- O-covered Ir(111) (0.25 ML, fcc sites, 2×2), surface Ir atom (bonded to 9 Ir, and to P of the adsorbate; 1.1 Å below the adsorbate-free surface's top heavy atom) beside reacted PCl3 (split into Cl2P (on Ir and O) and Cl (on Ir)), adsorbate coverage of 0.98 per nm²: RPBE ΔSCF on r²SCAN+rVV10 geometries (remark: its lab check passed, but had no case like this; other products may be lower) core-level Ir 4f7/2 binding energy (from the Fermi level, calibrated to one measured line) 60.69 eV, core-level Ir 4f7/2 binding-energy shift (relative to the substrate's own line) -0.12 eV